Simulation summary

Calculations on a nearest-neighbor Si_Hf–N_i pair in m-hafnium(IV) oxide (charge +3, atom: O with 1 N at 1.39 Å and 2 Hf at 2.18 to 2.37 Å, 1.4 Å from the defect) with PBEsol ΔSCF on r²SCAN geometries (remark: such values missed their lab check) yield a ΔE_B(O 1s) relative to the same site in the perfect lattice of 2.83 eV and an O 1s binding energy minus its site-averaged value in the defect-free lattice of 2.59 eV.

With optB88-vdW//rev-vdW-DF2, we obtain for CH2N* → CH2* + N* on ε-TaN(10-11) (N-terminated) (remark: not checked against measurements) a reaction energy with each species adsorbed separately of -0.48 eV.

Calculations on the band of the O-H stretch of weakly hydrogen-bonded OH bonded to Si (2 modes per cell) at the reacting site before the step O-H* + O-HfCl3* → (O)2HfCl2* + HCl (earlier: HfCl4 binds at O-H and loses Cl as HCl) on OH-terminated amorphous SiO2 (4.1 OH nm⁻²) (1.5 nm² per periodic cell) with r²SCAN+rVV10 (remark: one small patch, and a learned potential made the glass) yield a mean internuclear distance r of the bonds taking part in the stretch of 0.965 Å, a bond-parallel Cartesian force constant k_∥ between the two bonded atoms of 47.8 eV/Å² and a HB length (H...Cl) of 2.49 Å.

Calculations on ZrO2 in the tetragonal P42/nmc structure with Cr replacing 6.25% of the cations, charge-balanced by vacancies on 1.56% of the O sites (zero pressure, one Zr30Cr2O63 SQS) with DFT-PBEsol (remark: the same calculation in r2SCAN+rVV10 missed its lab check) yield a ΔE vs. Pca2_1 of 23.7 meV per formula unit.